First-principles data

Compound, Space group, Theory, Result
Ti4GeN2, Cmcm, DFT-r2SCAN, unscreened plasma energy of free electrons 2.95 eV; least unscreened plasma energy over polarisations 2.09 eV; lowest plasmon 16.30 eV; plasmonic quality −ε1/ε2 at 633 nm 0.11; sunlight absorbed by an opaque piece 43 %; daylight through a 10 nm film 28 %
NbMnGe, P-62m, DFT-r2SCAN, unscreened plasma energy of free electrons 2.32 eV; lowest plasmon 19.83 eV; sunlight absorbed by an opaque piece 46 %; daylight through a 10 nm film 25 %; mean interband ε2 from 800 to 2500 nm 35
Pd5GaSb, P4/mmm, DFT-r2SCAN, unscreened plasma energy of free electrons 3.39 eV; least unscreened plasma energy over polarisations 3.04 eV; plasmonic quality −ε1/ε2 at 633 nm 0.55; sunlight absorbed by an opaque piece 34 %; daylight through a 10 nm film 20 %; width of hyperbolic range 0.00 eV
Ca2Rh3PdSb4, P-4m2, DFT-r2SCAN, unscreened plasma energy of free electrons 4.30 eV; least unscreened plasma energy over polarisations 3.08 eV; lowest plasmon 15.58 eV; plasmonic quality −ε1/ε2 at 633 nm 0.51; sunlight absorbed by an opaque piece 41 %; daylight through a 10 nm film 47 %
SrYPt4Si4, P4mm, DFT-r2SCAN, unscreened plasma energy of free electrons 4.74 eV; least unscreened plasma energy over polarisations 2.08 eV; lowest plasmon 17.28 eV; plasmonic quality −ε1/ε2 at 633 nm 0.57; sunlight absorbed by an opaque piece 39 %; daylight through a 10 nm film 41 %
Ti3Rh2IrGa3, P-62m, DFT-r2SCAN, unscreened plasma energy of free electrons 2.68 eV; least unscreened plasma energy over polarisations 1.85 eV; lowest plasmon 13.78 eV; sunlight absorbed by an opaque piece 49 %; daylight through a 10 nm film 19 %; width of hyperbolic range 0.00 eV
La2InN, Cmcm, DFT-r2SCAN, unscreened plasma energy of free electrons 3.16 eV; least unscreened plasma energy over polarisations 1.94 eV; lowest plasmon 11.81 eV; sunlight absorbed by an opaque piece 48 %; daylight through a 10 nm film 26 %; width of hyperbolic range 0.00 eV
LaNiIn2, Cmcm, DFT-r2SCAN, unscreened plasma energy of free electrons 3.36 eV; least unscreened plasma energy over polarisations 3.14 eV; lowest plasmon 12.20 eV; plasmonic quality −ε1/ε2 at 633 nm 0.03; sunlight absorbed by an opaque piece 43 %; daylight through a 10 nm film 24 %